Simulation summary

Q: What does PBE0-D3(BJ)//ωB97X-D3(BJ) give for the gas-phase reaction MoCp2 + Si(NH2)4 → MoH(NHSi(NH2)3)Cp2 (second reactant: a molecular model of an amino group; surface modeled: silicon nitride) (remark: not checked against measurements)?
A: The activation enthalpy at 298 K (from separated reactants, triplet path) is 143.1 kJ/mol.

Task: estimate the ωB97M-V//ωB97X-D3(BJ) result for the insertion reaction MoF6 + SiCl2 → Mo(SiCl2F)F5 in the gas phase (remark: this method missed its lab check on activation energies).
Answer: activation enthalpy at 298 K (from separated reactants, singlet path) 37.7 kJ/mol